## BaNi2S6Sr (P-6m2, No. 187), superlattice with a 1 + 1 repeat
OFR2 results
density of states within about 0.4 eV of the Fermi level: 0.434 states/eV per atom

## hcp Au
r2SCAN-L results
density of states within about 0.4 eV of the Fermi level: 0.291 states/eV per atom